Computed values

Ba7Sr8TaO4(O2)14 (P1, #1) / DFT-r2SCAN / elastic shear modulus 31 GPa / E 81 GPa
Zn8Ga16Ge7N32Te (I-42m, #121), no spin / r2SCANh / formation energy from the elements -0.4 eV atom⁻¹